formula & space group & system & theory & remark & result \\
\hline
zinc-blende indium bismuthide & - & (110) slab, 7.3-Å-thick slab & DFT (PBE) & - & surface formation energy 0.27 J m⁻² \\
PbCO3 (lead carbonate) & - & film with its surfaces parallel to the (010) planes, thickness of about 8 Å, with substitution of the outermost O by Se & PW91 & - & CBM depth below vacuum 3.26 eV \\
Li2Fe3VO8 & P6_3mc & neutral antisite vanadium on the iron sublattice, pure-element reservoirs, 28-atom supercell & DFT (PBEsol) & doubtful & E_f -3.32 eV \\
Sn2CGe & Pmn2_1 & point defect N_{C}, sublattice concentration 1/8 & DFT (PBE) & - & density of electronic states g(E) within roughly 0.4 eV on either side of the Fermi level 0.140 states/eV per atom \\
TaWN2 & P3m1 & (11-20) slab, 7.6-Å-thick slab & DFT (PBEsol) & - & density of electronic states g(E) within roughly 0.2 eV on either side of the Fermi level 0.446 states/eV per atom \\
HfCoNiSi2 & I-4m2 & (100) surface, 7.4 Å film & DFT (PBE) & - & work function 4.44 eV \\
alpha-nickel(II) sulfide & - & (11-20) slab, 6.8-Å-thick slab & DFT (r2SCAN) & - & density of electronic states g(E) within roughly 0.4 eV on either side of the Fermi level 0.952 states/eV per atom \\
MoSeTe & - & neutral Te vacancy in a sheet, 36-atom cell & HSE06@PBE & doubtful & CBM depth below vacuum 4.10 eV \\